Computed values

According to GFN1-xTB (tight binding), ordered Ga0.75Al0.25N (space group P-43m) (+1% biaxial strain in the (001) plane) has an energy relative to the unstrained cell of 1.170 meV/atom and a mean in-plane stress, positive in tension of 1.451 GPa.
According to MEAM (force field), Fe2 Mn1 Ni9 (space group P-3m1) (+3% biaxial strain in the (0001) plane) has an energy relative to the unstrained cell of 19.25 meV/atom and a mean in-plane stress, positive in tension of 8.454 GPa.